First-principles data

Mn2SbFeO6 [P21/c]; r²SCAN; highest spin moment of any atom 4.520 μB
Hf3Zr2N5 [C2/m]; PET-MAD-S 1.6 (machine-learned potential); bulk modulus 219 GPa
AlAs2Co2Cu2Ga [Pm, No. 6], biaxial ε∥ = -1.2%, (100) plane; r²SCAN; theoretical band gap Eg 0.00 eV
HfO8Ti3 [C2/m, No. 12], +2% biaxial (100) strain at constant perpendicular cell length; GGA-PBEsol; hole effective mass (harmonic mean over directions) 2.684 m0; strain energy per atom 13.63 meV atom⁻¹; average in-plane stress (σxx + σyy)/2 (tensile > 0) 10.15 GPa
Mg3ZnO4 [R-3m], +1% uniaxial strain along [11-20]; revPBE+D3(BJ); V/N 9.6 Å3/atom
Sn2Pt2S7Se [Cm], -1.5% uniaxial strain along [100]; r²SCAN+D3(BJ); largest Pt–ligand distance in the first coordination shell 2.495 Å; strain averaged over the two transverse directions 0.373 %
SrO2 [I4/mmm]; GGA-PBEsol; static dielectric constant κ 14.2
titanium nitride, biaxial ε∥ = -1%, (001) plane; RPBE; density of states within about 0.2 eV of the Fermi energy 0.428 states/eV per atom; mean Fermi velocity ⟨vF⟩ 6.980 10⁵ m/s; strain energy per atom 4.080 meV atom⁻¹; average in-plane stress (σxx + σyy)/2 (tensile > 0) -6.732 GPa